Computed values

Calculations on Pt₃CaP (I4mm) with r²SCAN yield a density of states within about 0.2 eV of the Fermi level of 0.579 states/eV per atom, a Drude plasma energy (mean over directions) of 3.960 eV, a Drude plasma energy (in the basal plane) of 3.466 eV, a Drude plasma energy (along c) of 4.798 eV, a resistivity times mean free path, ρλ (mean over directions) of 13.02 10⁻¹⁶ Ω m² and a resistivity times mean free path, ρλ (in the basal plane) of 16.97 10⁻¹⁶ Ω m².